Calculated properties

Pt1 Ru5 [P-62m], Cu atom occupying a Ru lattice site (next to 3 Pt and 9 Ru), 1 of 30 replaced
functional: HSE06
ΔE_sub: 1.03 eV

Ag1 Al7 [R-3m], In atom occupying an Al lattice site (site 1 of 4), 1 of 28 replaced
functional: SevenNet-l3i5 (machine-learned potential)
ΔE_sub: 0.42 eV

Hf3AlN [Cmcm], Cd substituting for Hf (14-fold site), 1 in 18
functional: PBEsol
ΔE_sub: 2.57 eV

Cl1 Lu1 O4 W1 [P-1], F atom occupying a Cl lattice site, 1 of 4 replaced
functional: PBEsol
ΔE_sub: -2.03 eV

In1 S1 Se1 Zr1 [R3m], Hf atom occupying a Zr lattice site, 1 of 7 replaced
functional: rev-vdW-DF2
remark: doubtful: it includes the strain energy of another functional's geometry
ΔE_sub: -0.01 eV

Mg1 Nb4 O10 [P1], Zr atom occupying a Nb lattice site (site 4 of 4), 1 of 8 replaced
functional: r2SCAN
ΔE_sub: -2.23 eV

chalcostibite copper antimony disulphide, Pd atom occupying a Cu lattice site, 1 of 8 replaced
functional: HSE06
remark: doubtful: it includes the strain energy of another functional's geometry
ΔE_sub: 1.16 eV

Br2 I1 Zr1 [Amm2], Te atom occupying an I lattice site, 1 of 8 replaced
functional: r2SCAN+D3(BJ)-ATM
ΔE_sub: 0.56 eV

Ba2 Ga1 In3 Mg4 [C222], Sn atom occupying an In lattice site (4-fold site), 1 of 9 replaced
functional: HSE06
ΔE_sub: -0.42 eV

Sb4 Te3 [R-3m], Y atom occupying a Sb lattice site (6-fold site), 1 of 16 replaced
functional: r2SCAN
ΔE_sub: -3.67 eV

As3 Cu4 Ge1 Sr2 [C222], Ca atom occupying a Sr lattice site, 1 of 6 replaced
functional: HSE06
remark: doubtful: it includes the strain energy of another functional's geometry
ΔE_sub: 0.14 eV

Mo1 S2 Te2 Ti1 [P-6m2], Sb atom occupying a Mo lattice site, 1 of 4 replaced
functional: MACE-MPA-0 (machine-learned potential)
remark: doubtful: it includes the strain energy of another functional's geometry
ΔE_sub: 3.01 eV

NaCl-type magnesium selenide, Te atom occupying a Mg lattice site, 1 of 27 replaced
functional: PBEsol
ΔE_sub: 4.49 eV

N1 O1 Ti6 [R-3], C atom occupying an O lattice site, 1 of 4 replaced
functional: HSE06
ΔE_sub: 3.87 eV

Ta2RuSi2 [C2/m], Ge substituting for Si, 1 in 12
functional: rev-vdW-DF2
remark: doubtful: it includes the strain energy of another functional's geometry
ΔE_sub: 1.02 eV

Cd1 Pb2 S6 Sn3 [P-1], In atom occupying a Cd lattice site, 1 of 4 replaced
functional: r2SCAN
remark: doubtful: it includes the strain energy of another functional's geometry
ΔE_sub: 0.49 eV

Sr2AlNbO6 [Fm-3m], Mo substituting for Al, 1 in 4
functional: HSE06
remark: doubtful: it includes the strain energy of another functional's geometry
ΔE_sub: 4.09 eV

Fe1 Pt2 Ta1 [P4/mmm], Mo atom occupying a Fe lattice site, 1 of 8 replaced
functional: PBEsol
ΔE_sub: 0.14 eV

Mo1 Ta3 W4 [P4/mmm], Bi atom occupying a Ta lattice site (site 2 of 2), 1 of 12 replaced
functional: MS1
remark: doubtful: it includes the strain energy of another functional's geometry
ΔE_sub: 3.59 eV

tetragonal perovskite monostrontium ruthenate [I4/mcm], Hf atom occupying a Sr lattice site, 1 of 8 replaced
functional: MS0
remark: doubtful: it includes the strain energy of another functional's geometry
ΔE_sub: -0.27 eV

Hf2TiSSe5 [Cm], P substituting for Se (site 5 of 5), 1 in 15
functional: vdW-DF-cx
remark: doubtful: it includes the strain energy of another functional's geometry
ΔE_sub: 1.63 eV

Ge1 Pd5 Sn1 [P4/mmm], Mg atom occupying a Sn lattice site, 1 of 4 replaced
functional: PET-MAD-S 1.6 (machine-learned potential)
ΔE_sub: -0.19 eV

Hf1 O1 Zr3 [R-3m], N atom occupying an O lattice site, 1 of 7 replaced
functional: SevenNet-0 (machine-learned potential)
ΔE_sub: 1.72 eV

Ca6As3O2 [Fmmm], Sb substituting for As (8-fold site), 1 in 9
functional: GAM
remark: doubtful: it includes the strain energy of another functional's geometry
ΔE_sub: 0.64 eV

TaMo2 [P-3m1], Mn substituting for Mo (next to 2 Mo and 6 Ta), 1 in 24
functional: MACE-MPA-0 (machine-learned potential)
ΔE_sub: 0.21 eV

In2Ga6AsSb7 [P1], Mg substituting for In (site 2 of 2), 1 in 6
functional: PBEsol
ΔE_sub: -0.12 eV

ordered Ta0.5Nb0.5W [P4/mmm], Ti atom occupying a Ta lattice site, 1 of 8 replaced
functional: PBEsol
ΔE_sub: 0.34 eV

N4 Nb1 Ta2 V1 [P-6m2], Fe atom occupying a vanadium lattice site, 1 of 4 replaced
functional: r2SCAN
ΔE_sub: 2.87 eV

In4 Pd5 Pt4 [P-1], Al atom occupying an In lattice site, 1 of 8 replaced
functional: MACE-MPA-0 (machine-learned potential)
ΔE_sub: -0.87 eV

In4AlAs5 [I-4], Hg substituting for In, 1 in 16
functional: r2SCAN
ΔE_sub: 1.58 eV

C1 Se1 Ta2 Te1 [P3m1], Si atom occupying a C lattice site, 1 of 7 replaced
functional: r2SCAN+D3(BJ)
ΔE_sub: 1.93 eV

As2 Pd7 Te2 Zn1 [C2/m], Pt atom occupying a Pd lattice site (6-fold site), 1 of 28 replaced
functional: PBEsol
ΔE_sub: -0.03 eV